Simulation summary

crystal & system & functional & remark & piezoelectric coefficient e$_{33}$ [C m⁻²] & piezoelectric coefficient e$_{31}$ [C m⁻²] & piezoelectric coefficient e$_{32}$ [C m⁻²] & piezoelectric coefficient e$_{15}$ [C m⁻²] & piezoelectric coefficient e$_{24}$ [C m⁻²] \\
\hline
HfO$_{2}$:Mg (Pca2₁, 3.12% cation-site substitution, 1.56% of O sites vacant for charge balance) & (001) film, -2% biaxial strain, Hf$_{31}$MgO$_{63}$ SQS cell, single domain, axis 1 = long axis, axis 3 ∥ P (fluorite reference) & GGA-PBEsol & not checked against measurements & -0.59 & -0.68 & -1.38 & -0.01 & 0.80 \\